Computed values

Calculations on the gas-phase reaction Hf(NHtBu)4 → Hf(NH2)(NHtBu)3 + Me2C=CH2 with r²SCAN-D4//PBE0-D3(BJ) (remark: not checked against measurements) yield an enthalpy change of the reaction at 298 K of 64.4 kJ mol⁻¹.
Calculations on tetragonal SrCu2Si2 (I4/mmm) with r²SCAN + Boltzmann transport (remark: this method missed its lab check) yield a ρ_ph along the a axis at 673 K of 28.4 μΩ cm, a ρ_ph along the c axis at 673 K of 18.9 μΩ cm and a direction-averaged phonon-limited resistivity at 673 K of 24.3 μΩ cm.
With ωB97M-V//ωB97X-D3(BJ), we obtain for gaseous HfCl2(OEt)⁻ (anion of: dichloro(ethoxo)hafnium) a spin multiplicity of the ground state of 1.
With r2SCAN, we obtain for substitutional Ba on the Zn site (BaZn) in rhombohedral ZnInGaO4 (R3m) a Q_Bader(Ba), q = 0 of 1.51 e.
With DLPNO-CCSD(T)/CBS//B3LYP-D4 plus ωB97M-V/SMD solvation, we obtain for the hydrolysis of the Si–F bond of Si(OH)F2-F in water (3 further explicit waters, in pure water, associative path) (remark: this method missed its lab check) a largest free energy barrier at 25 °C measured from the reactants or any preceding minimum of 45.3 kJ mol⁻¹ and a per-bond log10 TST rate (rate in s⁻¹) in water alone at T = 25 °C of 4.9.
With PBEsol ΔSCF on r²SCAN+rVV10 geometries, we obtain for a surface O atom (bonded to 3 Ti, and to Ga of the adsorbate; level with the adsorbate-free surface's top heavy atom) beside intact adsorbed GaEt3 on TiN(111), with a full layer of O in the places of the next N, and H on one O in three (coverage 1.08 per nm²) (remark: its lab check passed, but had no case like this; an idealized termination) an O 1s core-level binding energy relative to E_F (calibrated against one experimental peak) of 530.66 eV.
With RPBE, we obtain for Bi substituting for Cu at the Σ5 (310)[001] symmetric tilt grain boundary in fcc Cu (one Bi atom per 0.20 nm² of boundary, pulled along its normal at 0 K with the lateral lattice held, 40-site bicrystal 3.6 Å across at its narrowest with boundaries 12 Å apart) (remark: not checked against measurements; usually a few % past an instability) an ideal strength in tension, taken as the highest normal stress of 10.1 GPa.
With HISS + transition-state theory with a kT/h prefactor, we obtain for a (Ga2Al)≡N• dangling bond near the Si3N4/polar Al0.25Ga0.75N interfaces (1.0 Å into the Al0.25Ga0.75N from interface 2, the N face, (000-1), of Al0.25Ga0.75N against Si3N4, total charge 0, reaction: N-H + H′2 → N-H′ + HH′) (remark: one path at one site in one model; an end point may not be fully relaxed; more than one step, with one saddle converged; not checked against measurements) a common logarithm of the forward rate coefficient in s⁻¹, with zero-point correction, at 125 °C of -8.2 and a common logarithm of the forward rate coefficient in s⁻¹, with zero-point correction, at 400 °C of 0.6.
With PBEsol, we obtain for the band of the antisymmetric Si-H stretch of SiH2 bonded to I and N (one mode per cell) at the reacting site after the step N-H* + SiH2I2 → N-SiH2I* + HI on β-Si3N4(0001) with 6.0 NH2 and 6.0 NH per nm² (1.5 nm² cell) (remark: not checked against measurements; the product may have lower forms; rough, from few k-points) an I_IR per cell (in-plane, x + y) of 120 km/mol.
Calculations on an O atom (bonded to 1 In and 2 Ga at 1.83 to 2.19 Å) in amorphous phase of In-Ga-Zn-O with 1:3:2 cation stoichiometry (defect-free, quenched sample 4) with LAK on r²SCAN geometries (remark: such values missed their lab check; a learned potential made the glass) yield a C_Q(¹⁷O) of 5.30 MHz.
With r2SCAN, we obtain for substitutional Zr (ZrAg) in cubic Ag (Fm-3m) a relaxation volume V_rel calculated with a supercell of 216 lattice sites of 5.5 Å3, a distance from the point-defect atom to the closest silver atom of 2.93 angstrom and a Bader charge of the Zr defect atom of 1.58 e.
With r²SCAN-D4//ωB97X-D3(BJ), we obtain for dissociative electron attachment to gas-phase AsOI2 yielding AsOI⁻ + I (remark: not checked against measurements) an E_th (thermochemical, 0 K) of -1.36 eV.